* rutile MnF2 (space group P42/mnm), neutral F vacancy, 24-atom cell: revPBE total magnetic moment per cell 1 μB, maximum local spin moment 4.488 μB
* AlB2P3 (space group No. 36): DFT (LDA) ΔE_mix vs. P63mc BP and P63mc AlP 141.7 meV atom⁻¹
* β-InGaO3, (100) surface plane, 6.4 Å film: PET-OMat-S (machine-learned potential) surface energy γ 0.4 J m⁻²
* ordered Ga0.5Al0.5N (space group No. 156), (11-20) surface plane, 7.9 Å film: DFT (LDA) ionization potential 6.0 eV
* Al5InGa2N8 (space group Cm): DFT-PBEsol conduction-band effective mass 0.24 mₑ
* NbSi2 (niobium disilicide) (space group No. 151), Ta at the Nb position, 1 in 9: DFT-PBEsol electronic density of states near the Fermi level (within about 0.4 eV) 0.325 states/eV per atom
* Li6LaYBi4 (space group No. 10), Se at the Bi position (next to 2 La, 7 Li and 1 Y), 1 in 8: DFT-PBEsol (remark: doubtful: it includes the strain energy of another functional's geometry) ΔE_sub -1.2 eV
* TiWC2 (space group No. 166), (11-20) surface plane, 9.1 Å film: r2SCAN+rVV10 (remark: doubtful: it includes the strain energy of another functional's geometry) surface energy γ 3.5 J m⁻²
* RbAuO2 (space group No. 63): HSE06@PBE theoretical Eg (direct) 3.803 eV
* B2Al3P4As (space group No. 160), Si at the P position (site 2 of 4), 1 in 16: r2SCAN+D3(BJ) ΔE_sub 1.0 eV
* Al4Ga2As3I3 (space group Cm): PBEsol+D3(BJ) (remark: doubtful: it includes the strain energy of another functional's geometry) ΔE_mix vs. Cm Ga2AsI and Cm Al2AsI 8.178 meV atom⁻¹
* Mg6SeSTe4 (space group No. 8): LAK (remark: doubtful) conduction-band effective mass 0.26 mₑ
* FeTi2S4 (space group No. 12), (001) surface plane, 10.0 Å film: DFT-PBEsol (remark: doubtful) electronic density of states near the Fermi level (within about 0.2 eV) 0.510 states/eV per atom
* CuI (space group P3m1), sheet, 1 layer: DFT-r2SCAN conduction-band effective mass 0.41 mₑ
* KO3Br (space group R3m), (11-20) surface, 14.8 Å film: DFT-HSE06 E_vac − E_CBM 2.0 eV
* B3 zirconium carbide, neutral vacant Zr site, 32-atom cell: DFT-r2SCAN average outward relaxation of the first-neighbor shell around the defect 0.353 Å, maximum host-atom displacement 0.353 Å
* romarchite (tin monoxide), nanosheet, 1 layer: MACE-MPA-0 (machine-learned potential) (remark: doubtful: it includes the strain energy of another functional's geometry) formation enthalpy -1.3 eV per atom
* Nb2TaCN2 (space group No. 107), (110) surface plane, 8.8 Å film: MACE-MPA-0 (machine-learned potential) surface energy γ 1.3 J m⁻²
* Sn4TeS3Se4 (space group P3m1): r2SCAN+D3(BJ) harmonic mean of the directional hole effective masses 0.655 mₑ
* CaS (space group R-3m), Cl substituting for S, under +1.2% of biaxial strain in the (111) plane, 1 in 16: DFT-PBE unit cell dimension a 4.086 Å, c-axis length 9.809 Å, mean dopant-site bond length (CN = 6) 2.975 Å, atomic volume change ΔΩ/Ω0 -0.186 %
* ordered Sn0.5Ge0.5O2 (space group No. 30): DFT-HSE06 theoretical largest gap near EF 3.129 eV, theoretical HOMO-LUMO gap 3.129 eV
* WMoSSe3 (space group No. 31), nanosheet, 4 layers: DFT (LDA) (remark: doubtful) ionization potential 4.5 eV
* wurtzite ZnTe (space group P63mc): PET-OMAD-S+D3(BJ) (machine-learned potential) formation enthalpy -0.3 eV per atom; vs measured: ZnTe (zincblende (B3), F-43m): formation enthalpy -120 kJ/mol, or -0.624 eV/atom (298 K)
* Li2PdH4 (space group I4/mmm), (101) surface, 14.7 Å film: DFT (LDA) theoretical Eg (direct) 1.573 eV